Calculated properties

When Ba₂SrRuO₆ [I4/m, no. 87] is calculated with r2SCAN meta-GGA, the calculated band gap is 0.00 eV.